Simulation summary

Calculations on Ru substituting for Sc at the Σ3 (112)[1-10] symmetric tilt grain boundary of L1₂ Al3Sc (0.61 solutes per nm² of boundary) with RPBE (remark: not checked against measurements) yield a segregation energy relative to the equivalent site in bulk Al3Sc (negative if bound), most stable site of -1.23 eV.